| formula | case | method | remark | result |
|---|---|---|---|---|
| low-density amorphous InGaZnO4 (4.75 g/cm³) | O atom (bonded to 1 In and 2 Ga; 3.20 Å from the defect) at an O vacancy (charge 0; the missing O was bonded to 1 In, 2 Ga and 1 Zn; nearest metals Ga at 1.6 Å, In at 2.1 Å, Ga at 2.2 Å, Zn at 2.5 Å and Ga at 2.9 Å) | r2SCAN | such values missed their lab check; a learned potential made the glass | C_Q (e²qQ/h) of ¹⁷O 5.02 MHz; asymmetry parameter η of the electric field gradient tensor 0.35 |
| amorphous In-Ga oxide (In:Ga = 1:1) | O atom (bonded to 4 In; 3.83 Å from the defect) at an O vacancy holding one H (charge -1; as H on metal; the missing O was bonded to 2 In and 1 Ga; nearest metals In at 1.8 Å, In at 2.1 Å, Ga at 2.1 Å, In at 3.7 Å and Ga at 3.7 Å) | r2SCAN | such values missed their lab check; a learned potential made the glass; metals trap two of the electrons, and in HSE06 such forms are almost never as stable as charge +1 | C_Q (e²qQ/h) of ¹⁷O -2.75 MHz; asymmetry parameter η of the electric field gradient tensor 0.89 |
| a-InGaZnO (In:Ga:Zn = 4:2:3) | O atom (bonded to 2 In, 1 Ga and 1 Zn; 3.20 Å from the defect) at an O vacancy holding one H (charge +1; as H on metal; the missing O was bonded to 1 In, 1 Ga and 1 Zn; nearest metals Ga at 1.9 Å, Zn at 2.3 Å, In at 2.6 Å, Zn at 3.0 Å and In at 3.5 Å) | HSE06 on r2SCAN geometries | such values missed their lab check; a learned potential made the glass; the sign means little, as η is near 1 | C_Q (e²qQ/h) of ¹⁷O 3.17 MHz |
| a-InGaZnO (In:Ga:Zn = 1:2:1) | O atom (bonded to 3 In; 2.39 Å from the defect) at interstitial H (charge -1; as H on metal; nearest metals Ga at 1.7 Å, In at 2.1 Å, In at 2.4 Å, Zn at 2.8 Å and In at 3.0 Å) | r2SCAN | such values missed their lab check; a learned potential made the glass; usually not the lowest form at this charge; includes a lasting rearrangement of the glass | C_Q (e²qQ/h) of ¹⁷O 6.22 MHz; asymmetry parameter η of the electric field gradient tensor 0.12 |
| a-InGaZnO (In:Ga:Zn = 2:3:1) | O atom (bonded to 3 Ga at 1.86 to 1.92 Å), quenched sample no. 1, free of defects | r2SCAN with semicore states | such values missed their lab check; a learned potential made the glass | C_Q (e²qQ/h) of ¹⁷O 6.65 MHz |